| Formula | Symmetry | Theory | Result |
|---|---|---|---|
| La2RhSe | #63 | r2SCAN+rVV10 | La 5d PDOS per atom integrated over occupied states 2.0; centroid of the occupied La 5d PDOS (EF = 0) -2.79 eV; La 4f PDOS per atom integrated over occupied states 0.2; centroid of the occupied La 4f PDOS (EF = 0) -2.26 eV; Rh 4d PDOS per atom integrated over occupied states 8.3; centroid of the occupied Rh 4d PDOS (EF = 0) -2.42 eV |
| Cu3Ga3Te4Se2 | #9 | r2SCAN+rVV10 | Cu 3d PDOS per atom integrated over occupied states 9.8; occupied Cu 3d band center relative to the valence band maximum -2.30 eV; Ga 4s PDOS per atom integrated over occupied states 1.1; occupied Ga 4s band center relative to the valence band maximum -7.61 eV; Ga 4p PDOS per atom integrated over occupied states 1.8; Te 5s PDOS per atom integrated over occupied states 1.7 |
| Na2ZnU2(C2O4)6·4H2O | P-1 | r2SCAN+U | Zn 3d PDOS per atom integrated over occupied states 10; occupied Zn 3d band center relative to the valence band maximum -4.69 eV; U 6d PDOS per atom integrated over occupied states 1.4; occupied U 6d band center relative to the valence band maximum -5.69 eV; U 5f PDOS per atom integrated over occupied states 2.6; occupied U 5f band center relative to the valence band maximum -0.68 eV |
| La2RhCu | #11 | r²SCAN | La 5d PDOS per atom integrated over occupied states 2.2; centroid of the occupied La 5d PDOS (EF = 0) -2.05 eV; La 4f PDOS per atom integrated over occupied states 0.2; centroid of the occupied La 4f PDOS (EF = 0) -1.91 eV; Rh 4d PDOS per atom integrated over occupied states 8.4; centroid of the occupied Rh 4d PDOS (EF = 0) -2.37 eV |